First-principles data

[DFT (r2SCAN)] GaB4P5 [R3m, No. 160], neutral Li_i, 30-atom supercell, elemental reference states: formation energy = 1.2 eV
[PET-OMAD-S (machine-learned potential)] IrGe4 [P3121, No. 152], Bi_Ge (site 2 of 3), on 1 of 24 sublattice sites: ΔE_sub = 0.8 eV
[PET-OMat-S (machine-learned potential)] NbCrP [P31m, No. 157], As_P (next to 6 Cr and 3 Nb), on 1 of 9 sublattice sites: ΔE_sub = 1.3 eV
[hybrid DFT (HSE06)] β-aluminum titanate [Cmcm, No. 63], As_Al, on 1 of 12 sublattice sites: a-axis length = 3.624 Å, unit cell dimension b = 9.409 Å, unit-cell parameter c = 9.705 Å, average distance from the dopant site to its 6 nearest neighbors = 2.108 Å, volumetric strain based on volume per atom = 2.360 %